Sn substituting for Ga (site 3 of 3) in Y4ZnGa3 (Pmm2) (1 in 12) was studied in r2SCAN+SOC, where its DOS within ~0.4 eV of EF equals 0.799 states/eV per atom. Within r2SCAN, GeSn2C3 (P1) is found to have a DOS within ~0.4 eV of EF of 0.221 states/eV per atom. the Ca-Zn-Al compound Ca6ZnAl (C2/m) was studied in WC, where its DOS within ~0.4 eV of EF equals 0.833 states/eV per atom. Within PBEsol, Li substituting for Ag in Co2AgCu2 (R-3m) (1 in 7) is found to have a DOS within ~0.4 eV of EF of 0.620 states/eV per atom, a degree of spin polarisation around EF of -49.56 %, a cell spin magnetic moment of 22.58 μB and a highest spin moment of any atom of 1.670 μB. Within PBEsol, the neutral Sc vacancy (next to 12 Al, 1 La and 3 Sc) in La-Sc-Al compound LaSc3Al8 (P3m1) (supercell size: 36 atoms) is found to have a DOS within ~0.4 eV of EF of 0.587 states/eV per atom. Within PBEsol, Cu4Sn3SiP8 (C2) is found to have a DOS within ~0.4 eV of EF of 0.438 states/eV per atom. Within MS-B86bl, Ru substituting for Ti in L12 TiPd3 (Pm-3m) (1 in 8) is found to have a DOS within ~0.4 eV of EF of 0.387 states/eV per atom, a degree of spin polarisation around EF of -15.75 %, a cell spin magnetic moment of 4.016 μB and a highest spin moment of any atom of 2.449 μB. W substituting for Ta in Ta2PdS6 (C2/m) (1 in 6) was studied in r2SCAN+D3(BJ), where its DOS within ~0.4 eV of EF equals 0.156 states/eV per atom.